| formula | space group | system | functional | remark | ΔE_sub [eV] |
|---|---|---|---|---|---|
| TiVFeCo | F-43m | Sc substituting for Ti, 1 in 8 | PBEsol | - | 0.5 |
| MgH₄O₂At₂ | C2/m, no. 12 | nitrogen dopant on an oxygen site, 1 of 8 replaced | r2SCAN | - | 3.8 |
| In₃AsSSe₂ | Pmn2₁, no. 31 | silicon dopant on an arsenic site, 1 of 4 replaced | PET-OMat-S (machine-learned potential) | - | 1.3 |
| tungsten telluride | - | antimony dopant on a tellurium site in a sheet, 1 of 24 replaced | MACE-MPA-0 (machine-learned potential) | - | 0.4 |
| Cs2ThI6 | P-3m1 | Br substituting for I, 1 in 18 | HSE06 | - | -0.6 |
| YbPt₃ intermetallic | Pm-3m, no. 221 | iridium dopant on a platinum site, 1 of 24 replaced | MACE-MPA-0 (machine-learned potential) | - | 0.9 |
| Sc₆SbS₄ | P2₁/m, no. 11 | bismuth dopant on an antimony site, 1 of 4 replaced | r2SCAN+SOC | doubtful: it includes the strain energy of another functional's geometry | 0.8 |
| La₃Pd₄ intermetallic | R-3, no. 148 | barium dopant on a lanthanum site, 1 of 12 replaced | PBEsol | - | 0.9 |
| Cd₂SPo | I-42d, no. 122 | selenium dopant on a polonium site, 1 of 8 replaced | PBEsol | - | -0.7 |
| barium titanium tin oxide (Ba₃TiSn₂O₉) | P-3m1, no. 164 | lead dopant on a tin site, 1 of 4 replaced | r2SCAN | - | 2.9 |
| Au9CuIn2 | P4/mmm | Co substituting for Au (site 4 of 4), 1 in 18 | PBEsol | - | 0.8 |
| ZrTi2PtSi4 | Pm | Au substituting for Pt, 1 in 4 | PBEsol | - | 1.3 |
| tetragonal perovskite strontium hafnate | - | iridium dopant on a strontium site, 1 of 6 replaced | SOGGA | - | 11.0 |
| V3B2 | P4/mbm | Pb substituting for V (6-fold site), 1 in 18 | HSE06 | - | 7.3 |
| Sc₂Ir intermetallic | Fd-3m, no. 227 | tungsten dopant on a scandium site (6-fold site), 1 of 16 replaced | TM | - | 0.8 |
| ordered Ga₀.₈Al₀.₂As | I-4, no. 82 | beryllium dopant on an aluminum site, 1 of 4 replaced | r2SCAN | doubtful | 1.1 |
| ZnBeGe₂N₄ | I-4, no. 82 | tin dopant on a germanium site (site 2 of 2), 1 of 10 replaced | r2SCAN | - | 1.2 |
| ordered Ge₆.₅Si₀.₅C | P1, no. 1 | arsenic dopant on a germanium site (site 2 of 13), 1 of 26 replaced | HSE06 | - | 0.1 |
| W₃Si₅C₈ | Pm, no. 6 | germanium dopant on a carbon site (site 7 of 8), 1 of 16 replaced | r2SCAN | - | 1.8 |
| Ni₆Sn₇Bi intermetallic | Pm, no. 6 | gallium dopant on a tin site (site 5 of 7), 1 of 14 replaced | TM | doubtful: it includes the strain energy of another functional's geometry | 0.2 |
| dysprosium ruthenium boride (DyRu₃B₂) | P6/mmm, no. 191 | carbon dopant on a boron site, 1 of 12 replaced | r2SCAN | - | 0.9 |
| calcium ruthenium cobalt boride (Ca₂Ru₃CoB₄) | P-4m2, no. 115 | carbon dopant on a boron site (next to 4 Ru), 1 of 16 replaced | SevenNet-l3i5 (machine-learned potential) | - | 0.8 |
| K₂RbTeH | P4/mmm, no. 123 | selenium dopant on a tellurium site, 1 of 8 replaced | r2SCAN+D3(BJ) | - | 0.1 |
| A15 Mo3Si | Pm-3n | Rh substituting for Si, 1 in 8 | r2SCAN | - | 1.3 |
| Ni5As | C2/m | Zn substituting for As, 1 in 6 | PBEsol | - | 0.6 |
| B2 NiAl | Pm-3m | Ta substituting for Ni, 1 in 16 | HSE06 | - | 3.0 |
| calcium bismuth selenide (Ca₂Bi₂Se₅) | P-3m1, no. 164 | lutetium dopant on a calcium site, 1 of 8 replaced | PET-MAD-S 1.6+D3(BJ) (machine-learned potential) | - | 0.0 |
| platinum palladium germanide (PtPd₂Ge₄) | R-3m, no. 166 | nickel dopant on a platinum site, 1 of 4 replaced | r2SCAN | - | 0.8 |
| VMoS₃Se | P1, no. 1 | antimony dopant on a molybdenum site (next to 4 S and 2 Se), 1 of 4 replaced | r2SCAN+D3(BJ) | - | 4.5 |
| NaGaCl4 | P212121 | K substituting for Na, 1 in 4 | AM05 | doubtful: it includes the strain energy of another functional's geometry | -0.7 |
| ZrTiTe4 | P2/m | Co substituting for Ti, 1 in 4 | r2SCAN | doubtful: it includes the strain energy of another functional's geometry | 2.8 |
| magnesium tin selenide (MgSn₄Se₅) | C2/m, no. 12 | arsenic dopant on a selenium site (site 2 of 3), 1 of 15 replaced | PBEsol | - | 0.9 |